Computed values

Formula; Space group; System; Functional; Remark; Result
Al3Sc; Pm-3m, no. 221; free-standing (111) nanofilm (thickness 0.94 nm), thickness of 4 atomic planes; RPBE on rescaled r2SCAN geometries; not checked against measurements; "energy ΔE above the bulk crystalline phase (T = 0 K) 0.262 eV per atom; surface excess energy based on nominal area at 0 K 1.13 J/m²"
cleavage of AlH(CH3)Cl* into AlHCl* and CH3* on γ-TiAl(110) terminated by Al; -; -; harmonic transition-state theory on r2SCAN+rVV10//rev-vdW-DF2; "the same calculation in rev-vdW-DF2 missed its lab check on barriers; the slab's lower magnetic state isn't used"; "decadic logarithm of the forward rate coefficient in s⁻¹ at 200 °C 7.2; decadic logarithm of the forward rate coefficient in s⁻¹ at 300 °C 8.1; decadic logarithm of the forward rate coefficient in s⁻¹ at 400 °C 8.8; log10 of the site-normalized backward rate constant in s⁻¹ at unit coverages, 300 °C 11.3; base-10 logarithm of the reactive sticking coefficient at 300 °C 0.0"
bare Mo(110); -; full inhibitor layer of butyltrihydroxysilane (bound by Si(nBu)(OH)3 → SiC4H11O3* + ½ H2), 1.54 nm² cell, 5.2 molecules per nm²; r2SCAN+rVV10; "this method missed its lab check on layers' densities and losses; its electronic state is in doubt; other bonds change too"; reaction energy of re-inserting the least stable molecule into the layer -0.95 eV
clean (2×2)-reconstructed GaN(0001) with gallium adatoms; -; "reaction GeH4(g) → GeH3* + H* (dissociative adsorption; GeH3 goes to the Ga rest atom and H to the Ga adatom) at an adatom and the nearest rest atom (bare Ga and bare Ga), 1.05 nm² surface cell"; rev-vdW-DF2//r2SCAN+rVV10; r2SCAN+rVV10 missed its lab check on barriers; "activation barrier from the adsorbed state 0.54 eV; transition-state energy relative to the separated reactants 0.10 eV; barrier for the reverse reaction 1.60 eV; E_a,overall (largest energy increase from any state to a later one) 0.54 eV"
the gas-phase dissociation BH3(SMe2)⁺ → BH3 + Me2S⁺; -; -; ωB97M-V//ωB97X-D3(BJ); not checked against measurements; fragmentation energy at 0 K 0.52 eV
OH-terminated α-quartz SiO2(0001) (9.7 geminal silanols/nm²); -; "etch step (*O)SiF3 + HF(g) + H2O(g) → *OH + H2O(g) + SiF4(g) (HF breaking the last Si-O back bond, with H2O as the proton's relay; once the site has reacted with 1 HF), 1.44 nm² surface cell"; r2SCAN+rVV10; -; "zero-point correction to the activation barrier (from an intermediate) -0.01 eV; zero-point correction to the apparent activation barrier, measured from the separated reactants 0.18 eV; ΔZPE of co-adsorption of both reactants, pre-reaction 0.18 eV; change in zero-point energy from the separated reactants to the separated products 0.08 eV"
the gas-phase dissociation Ni(MeCp)(allyl) → Ni(allyl) + MeCp; -; -; B2GP-PLYP-D3(BJ)//ωB97X-D3(BJ); not checked against measurements; bond dissociation energy at 0 K 4.31 eV
InGaZnO4 (amorphous); -; "In atom (bonded to 6 O; 3.99 Å from the defect) at an O vacancy holding two H (charge 0; as two H on metals; the missing O was bonded to 3 In and 1 Zn; nearest metals In at 2.1 Å, In at 2.3 Å, Zn at 2.3 Å, In at 2.4 Å and Zn at 2.9 Å)"; HSE06 on r2SCAN geometries; "such values missed their lab check, which had only other elements; a learned potential made the glass; includes a lasting rearrangement of the glass"; ¹¹⁵In NQCC (C_Q) -202 MHz